DFT results

Calculations on a shorted capacitor of wurtzite Al0.67Sc0.33N (0001) between Mo(110) electrodes (8 cation planes thick, ordered alloy with zigzag chains of the rarer cation, bcc Mo strained to fit the film, abrupt single-domain model, with 2/3 N added for each outermost cation at its top interface, polarized away from the top interface, at the interface that the polarization points away from) with r²SCAN+rVV10 (remark: not checked against measurements; an electrode reconstructed) yield a number of contacts per unit area between film Sc and electrode Mo atoms of 14.5 per nm², a length of the shortest contact between scandium in the film and molybdenum in the electrode of 2.95 Å and an average Sc(film)–Mo(electrode) bond length of 3.42 Å.